Simulation summary

| Crystal | Space group | Case | Functional | Remark | Result |
|---|---|---|---|---|---|
| MgTe3Zn2 | Cmc2_1 | neutral missing Zn atom (v(Zn)) (site 1 of 2), 24-atom cell, from the pure elements | DFT (r2SCAN) | - | defect formation energy 2.8 eV |
| BaInPt2Sn | P2_1/m | (010) surface plane, 7.0 Å film | DFT (PBEsol) | - | density of states within about 0.2 eV of the Fermi level 0.558 states/eV per atom |
| Cs2S4SrZn2 | C2/m | (010) surface plane, 4.1 Å film | r²SCAN+D3(BJ)-ATM | - | theoretical band gap 2.3 eV |
| C4NbTa7 | P3m1 | neutral Nb self-interstitial (Nb(i)), 48-atom cell | hybrid DFT (HSE06) | - | theoretical gap between filled and empty levels 0.000 eV |
| ilmenite-type zinc metagermanate | R-3 | - | HSEsol | - | theoretical smallest direct gap 4.546 eV |
| Al2Lu2NSc4 | I4/mmm | - | hybrid DFT (HSE06) | - | density of states within about 0.4 eV of the Fermi level 0.690 states/eV per atom; energy of mixing from Sc6Al2N and Lu6Al2N in the Fm-3m structure 9.310 meV/atom |
| Y4GeBiSe2 | P2/m | P substituting for Bi, 1 in 4 | DFT (PBEsol) | - | density of states within about 0.4 eV of the Fermi level 0.271 states/eV per atom |
| BaRh2GaAs | I4mm | - | optPBE-vdW | - | density of states within about 0.4 eV of the Fermi level 0.353 states/eV per atom |
| Au2LaZn2 | I4/mmm | (100) surface plane, 8.2 Å film | DFT (PBEsol) | - | work function 3.8 eV |
| zinc-blende GaAs | F-43m | P substituting for Ga, 1 in 16 | DFT (r2SCAN) | - | lattice constant a 5.685 Å; mean distance from the doped site to its 4 nearest neighbours 2.527 Å; change in volume per atom 0.982 % |
| La2AgAu3Sn4 | P-4m2 | - | HISS | - | density of states within about 0.4 eV of the Fermi level 0.303 states/eV per atom |
| CHfN2Zr2 | I4/mmm | (110) surface plane, 6.9 Å film | hybrid DFT (HSE06) | - | density of states within about 0.2 eV of the Fermi level 0.179 states/eV per atom |
| Pt2CuZn | P4/mmm | neutral Pt vacancy, 32-atom cell, from the pure elements | hybrid DFT (HSE06) | doubtful: it includes the strain energy of another functional's geometry | defect formation energy 1.8 eV |
| Al2Fe3 | Fdd2 | - | DFT (r2SCAN) | - | density of states within about 0.2 eV of the Fermi level 0.522 states/eV per atom; spin polarisation near the Fermi level -51.74 %; largest spin moment on one atom 2.486 μB |
| Se4SiY5 | I4/m | neutral missing Se atom (v(Se)), 30-atom cell, from the pure elements | PET-OMAD-S (machine-learned potential) | - | defect formation energy 4.2 eV |
| Sb4Se7Sn | P2_1/m | - | rVV10 | - | theoretical widest gap near the Fermi level 0.366 eV; theoretical gap between filled and empty levels 0.366 eV |
| Nb7Ta | I4/mmm | (100) surface plane, 6.9 Å film | r²SCAN+SOC | doubtful | density of states within about 0.2 eV of the Fermi level 1.195 states/eV per atom |
| InAl2NP2 | I-4m2 | (100) surface, 7.5 Å film | DFT (r2SCAN) | - | theoretical band gap 1.0 eV |
| Al3CuPd4 | P4/mmm | (110) surface plane, 10.7 Å film | SCAN+rVV10 | doubtful: it includes the strain energy of another functional's geometry | surface energy 1.7 J/m² |
| hafnium diantimonide | I4/mcm | (101) surface plane, 4.5 Å film | r²SCAN+SOC | doubtful: it includes the strain energy of another functional's geometry | surface energy 0.9 J/m² |
| Al2CuGaHf3Rh2 | Amm2 | (010) surface plane, 18.5 Å film | DFT (r2SCAN) | - | work function 4.1 eV |
| Fr2NaAlCl6 | Fm-3m | Pb substituting for Na, 1 in 4 | DFT (PBEsol) | - | net spin moment of the cell 1 μB; largest spin moment on one atom 0.236 μB |
| Cu3Ga4InO8 | Pmm2 | Si dopant on a Ga site (Si(Ga)) (site 1 of 2), 1 in 8 | DFT-LDA | doubtful: it includes the strain energy of another functional's geometry | substitution energy -1.5 eV |
| MnTa3 | P4/mmm | - | MACE-MPA-0 (machine-learned potential) | - | energy of formation -0.1 eV per atom |
| triiron aluminide | Fm-3m | Mo dopant on an Al site (Mo(Al)), 1 in 8 | DFT (r2SCAN) | doubtful | lattice constant a 5.790 Å; mean distance from the doped site to its 8 nearest neighbours 2.493 Å; change in volume per atom 0.627 % |
| Sr2Au | Pnnm | (001) surface, 4.5 Å film | MS-PBEl | - | work function 2.7 eV |
| Pt4Rh4W | I4/mmm | (001) surface plane, 5.8 Å film | DFT (r2SCAN) | - | work function 5.2 eV |
| S6Sc5 | C2/m | (010) surface plane, 5.4 Å film | vdW-DF3-opt2 | doubtful: it includes the strain energy of another functional's geometry | surface energy 1.7 J/m² |
| strontium copper oxychloride | I4/mmm | S dopant on a Cl site (S(Cl)), 1 in 10 | DFT (r2SCAN) | - | lattice constant a 3.963 Å; lattice constant c 15.73 Å; mean distance from the doped site to its 14 nearest neighbours 3.251 Å; change in volume per atom -0.135 % |
| In2MgP2 | P6_3/mmc | (10-10) surface plane, 10.2 Å film | r²SCAN+D4 | - | surface energy 1.3 J/m² |
| Ag2Au5In3Ni2 | Imm2 | - | optPBE-vdW | - | density of states within about 0.4 eV of the Fermi level 0.447 states/eV per atom |
| GeOSc | P4/nmm | (100) surface plane, 9.2 Å film | mBEEF | - | density of states within about 0.2 eV of the Fermi level 0.151 states/eV per atom |